Calculated properties

LAK gives orthorhombic Fe$_{2}$PtNi in Pmmm (+1.6% biaxial strain in the (010) plane) a magnetic moment of 1.80 μB/atom.
WC predicts that FeNiGe2 in Pmc21 has a magnetic moment of 0.25 μB/atom.
PBE gives Co4Pd in Immm a magnetic moment of 1.43 μB/atom.
PBEsol gives alpha-NaVO$_{2}$ (+1.5% biaxial strain in the (001) plane) (remark: not the ground state) a magnetic moment of 0.50 μB/atom.
r2SCAN gives hexagonal RbNiI$_{3}$ in P6$_{3}$/mmc a magnetic moment of 0.40 μB/atom.
revPBE predicts that rhombohedral RuScAl$_{2}$O$_{6}$ in R3 has a magnetic moment of 0.10 μB/atom.
PBEsol gives TiCrO4 in Pmn21 (+2.25% shear strain between [010] and [001]) a magnetic moment of 0.33 μB/atom.
r2SCAN gives hexagonal VTaSe$_{4}$ in P$\bar{6}$m2 (+1.6% biaxial strain in the (0001) plane, other dimensions held) a magnetic moment of 0.16 μB/atom.
AM05 predicts that tetragonal Fe$_{4}$Co$_{3}$Pt in P4/mmm has a magnetic moment of 2.05 μB/atom.
PBEsol gives hexagonal IrRh$_{2}$Co$_{9}$ in P$\bar{6}$2m (+1.5% biaxial strain in the (0001) plane) a magnetic moment of 1.39 μB/atom.
PBE gives tetragonal Fe$_{2}$Co$_{3}$Pt$_{3}$ in P$\bar{4}$m2 a magnetic moment of 1.52 μB/atom.
PBE gives orthorhombic TaVS$_{5}$ in Pmm2 (at 6 GPa) (remark: doubtful) a magnetic moment of 0.07 μB/atom.